DFT results

Task: estimate the ωB97M-V//ωB97X-D3(BJ) result for O⁺ fragment ion production via e⁻ + AsOI → AsI + O⁺ + 2e⁻ in the gas phase (remark: not checked against measurements).
Answer: thermochemical threshold energy at 0 K 18.70 eV

Task: estimate the r2SCAN-D4//ωB97X-D3(BJ) result for the gas-phase dissociation MoCpCl(CO)2 → MoCl(CO)2 + Cp (remark: not checked against measurements; a ground state's spin is unsure).
Answer: bond dissociation energy at 0 K 3.88 eV

Task: estimate the HSE06 ΔSCF on r2SCAN+rVV10 geometries result for a Cl atom (bonded to Hf, and to Si of the surface; one of 2 alike) of intact adsorbed HfCl4 on bare Si(100), with buckled dimers (p(2×2)) (coverage 0.85 per nm²) (remark: not checked against measurements; at best metastable, as a reacted form is lower).
Answer: core-level Cl 2p3/2 binding-energy shift (relative to Cl bonded to Hf in gaseous HfCl4) -1.26 eV

Q: What does r²SCAN give for a Zn atom (with a share of the trapped electrons; neighbours O at 1.98, 2.01 and 2.08 Å; nearest metal Ga at 2.50 Å; 1.42 Å from the defect) at an O vacancy holding one H (charge -1; as H on metal; the missing O was bonded to 2 Ga and 1 Zn; nearest metals Zn at 1.4 Å, Ga at 1.4 Å, Ga at 2.0 Å, Zn at 3.4 Å and Zn at 3.7 Å) in amorphous InGaZnO4 generated with a cooling rate of 3 K/ps (remark: a learned potential made the glass; it may ionize in a larger cell; metals trap two of the electrons, and in HSE06 such forms are almost never as stable as charge +1)?
A: The gain of s electrons in the atom's sphere (relative to the same atom without the defect) is 0.05.